DFT results

Calculations on the (10-11) surface of MgNi2In4 (R-3m) (7.4 Å film) with DFT (PBEsol) yield a work function of 4.08 eV. Calculations on the (10-10) face of Ca2PdAl3 (P63/mmc) (4.8 Å slab) with r2SCAN meta-GGA yield a work function of 3.14 eV. With DFT (PBEsol), we obtain for the (110) surface of LaYGa2 (P4/mmm) (5.1 Å film) a work function of 3.00 eV. Calculations on the (110) surface of Fr2Ni3Te4 (Fmmm) (8.6 Å film) with HISS (remark: doubtful: the run may have ended in a false, metastable or unconverged electronic or spin state) yield a work function of 3.27 eV. Calculations on the (100) surface of NbPtPd4 (Cmmm) (7.8 Å film) with HSE06 hybrid DFT yield a work function of 4.74 eV. With r2SCAN+D3(BJ), we obtain for the (11-20) face of Hf3O (P6322) (13.8 Å slab) a work function of 3.44 eV. With DFT (PBEsol), we obtain for the (010) surface of AgCuNiSn (P21/m) (6.5 Å film) a work function of 4.62 eV. Calculations on the (11-20) face of Ir2Co3Ag (P3m1) (8.0 Å slab) with HSE06 hybrid DFT yield a work function of 4.34 eV. Calculations on the (100) face of RbCuFCl2 (I4/mcm) (14.6 Å slab) with r2SCAN meta-GGA yield a work function of 6.34 eV. Calculations on the (11-20) surface of Ti6GaC (R-3) (7.7 Å film) with r2SCAN meta-GGA yield a work function of 3.55 eV. Calculations on the (10-10) face of RhPt2Zn (R-3m) (7.9 Å slab) with HISS (remark: doubtful) yield a work function of 4.84 eV. With WC, we obtain for a (10-11) film of Y2C (roughly 9 angstroms thick) a work function of 2.65 eV.